DFT results

## SrTiO3/K0.5Ag0.5Ta0.5Nb0.5O3 on SrTiO3(001)
a dielectric-dependent hybrid+SOC results
remark: this method failed a lab check: barrier for electrons
electron barrier from SrTiO3 into K0.5Ag0.5Ta0.5Nb0.5O3: -0.319 eV